According to rev-vdW-DF2, GaAg<sub>2</sub>SrSi(100) (I4mm) (6.7 Å thick) has a density of electronic states g(E) within roughly 0.2 eV on either side of the Fermi level of 0.563 states/eV per atom.
According to GAM, Al<sub>3</sub>PdCo<sub>2</sub>(110) (P4/mmm) (5.9 Å thick) has a density of electronic states g(E) within roughly 0.2 eV on either side of the Fermi level of 0.658 states/eV per atom, a near-E<sub>F</sub> spin polarization of -22.10 % and a maximum local spin moment of 1.056 μB.
At the GGA-PBEsol level, CuPd<sub>2</sub>Pt (Cmcm) shows a density of electronic states g(E) within roughly 0.2 eV on either side of the Fermi level of 1.498 states/eV per atom.
According to mBEEF, Rh<sub>2</sub>NdP<sub>2</sub> (P4/nmm) (remark: doubtful: the cell isn't fully relaxed) has a density of electronic states g(E) within roughly 0.2 eV on either side of the Fermi level of 0.502 states/eV per atom, a near-E<sub>F</sub> spin polarization of 12.47 % and a maximum local spin moment of 2.897 μB.